DFT results

formula  case  theory  remark  result
N/Ru(10-10)  1.4 N/nm², most stable site  rev-vdW-DF2  this method missed its lab check on pure metals  binding energy of N to the surface with respect to gaseous NH3 minus 3/2 H2 (negative when exothermic) 0.10 eV
gas-phase reaction PMe2(tBu) → PMe2 + tBu  -  ωB97M-V//PBE0-D3(BJ)  -  enthalpy of bond dissociation at 298 K 279.2 kJ/mol; ΔG (298 K, 1 bar) 218 kJ/mol; ΔG (500 K, 1 bar) 177 kJ/mol; ΔG (700 K, 1 bar) 137 kJ/mol
amorphous SiO2 with a surface OH density of 4.1 nm⁻²  Cl atom (in a molecule with no bond to the surface; bonded to Hf) of intact adsorbed HfCp2Cl2, surface coverage 0.69 nm⁻²  PBEsol ΔSCF on r2SCAN+rVV10 geometries  not checked against measurements; one small patch, and a learned potential made the glass; the surface is metastable, as it has a lower form  core-level Cl 2p3/2 binding-energy shift (relative to Cl bonded to Hf in gaseous HfCp2Cl2) -0.18 eV
isolated Mg⁰–As⁰ atom pair  lowest state found, referenced to the free atoms  scalar-relativistic ωB97M-V  not checked against measurements  interatomic potential at 0.5 Å 800.2 eV; interatomic potential at 0.6 Å 470.9 eV; interatomic potential at 0.7 Å 276.9 eV; interatomic potential at 0.8 Å 164.7 eV; interatomic potential at 0.9 Å 101.9 eV; interatomic potential at 1 Å 65.86 eV